Computed values

Crystal  Space group  Theory  Result
HfZn₂O₄  No. 55  HSE06+BSE  refractive index at 589 nm including excitonic effects 2.079
Ni₂ScSi₂  No. 69  GGA-PBEsol  atomic volume 13.6 A^3/atom